formula; symmetry; case; method; remark; magnetization M [μB/atom]; experimental value
CrLiPBr; P3m1; biaxially strained by +4.5% in the (0001) plane; rSCAN; -; 0.8; -
Pt2CoRh; C2/m; +2% strain applied along the [001] axis; DFT (PBE); -; 0.8; -
CoRu; R-3m; at the lattice parameters of RuIr; r2SCAN meta-GGA; -; 1.5; -
Fe2ZrC; Fm-3m; at the lattice parameters of TiFe2C; DFT (PBEsol); -; 0.0; -
NiAg2SiO4; Pc; -; PBE+U; -; 0.2; -
FePt3Pd2; Pmmm; on the lattice of FePt3Ni2; WC; -; 0.6; -
MnCdSSe; Cm; applied [010]–[001] shear of +3.6%; HSEsol; -; 0.0; -
RhSr2O2S2; Imm2; -; DFT (PBE); -; 0.1; -
Sn2FeMgH6; Amm2; -; rev-vdW-DF2; -; 0.1; -
Ti2NbHfO8; Cmmm; -; TPSS; -; 0.1; -
Mn2CdTe3; P3m1; -2% strain applied along the [0001] axis; HSE06 hybrid DFT; -; 0.0; -
RuVO3; R32; -; RPBE; -; 0.2; -
Cr3MoO8; Cmmm; under 1.5 GPa; r2SCAN meta-GGA; -; 0.7; -
CuNiMn2Sb2; R3m; -; DFT-LDA; -; 1.4; -
Fe4ZnCaO8; R3m; -4.5% strain applied along the [1-100] axis; DFT (PBE); doubtful: the cells may differ in a second way, such as a distortion that only some of them made, so their differences needn't come from the stated change; 0.6; -
NiFe4; Fmmm; -; WC; -; 2.0; Fe0.8Ni0.2 (alloy): saturation moment per atom 2.22 μB
CrAuO2; R-3m; -; DFT (PBE); -; 0.8; -
VCl2; C2/m; under biaxial strain of +2.25% in the (001) plane, other dimensions fixed; optB88-vdW; -; 0.0; -
AlRuLa2O6; P4/mmm; -; DFT (PBE); doubtful; 0.0; -
Co6W; I4/mmm; -; DFT (PBEsol); -; 1.2; -
B2 NiMn; Pm-3m; -; rSCAN; -; 2.4; -
Mn3HgTe4; P-3m1; FM ordering; DFT (PBE); -; 1.4; -
BiRuSr2O6; Fm-3m; -; LAK; not the ground state; 0.3; -
MnAs3O9; P-1; -; PBE+U; -; 0.3; -
K4MnPtF12; R-3m; -; PBE+U; -; 0.2; -
rhombohedral FeBiO3; R3c; -; optB86b-vdW; -; 0.0; FeBiO3 (perovskite): saturation moment per atom 0.01 μB (in a saturating field, 5 K, weak ferromagnetism of canted antiferromagnet, epitaxial film, SQUID magnetometry)
Li2MnNbO4; Imma; +0.75% biaxial strain in the (010) plane; DFT (PBE); -; 0.6; -
Ni; -; biaxially strained by +2.4% in the (111) plane; LAK; -; 0.8; unstrained Ni (fcc, Fm-3m): saturation moment per atom 0.61 μB (0 K)
MnHg; Pm-3m; on the lattice of MnPd; DFT-LDA; -; 0.0; -
Cu2Co; I4/mmm; -; DFT (PBE); -; 0.5; -
CoO; I-4m2; +3.6% shear strain between [110] and [001]; LDA+U; -; 0.0; -
La2RuVO6; P4/mmm; -; WC; doubtful; 0.1; -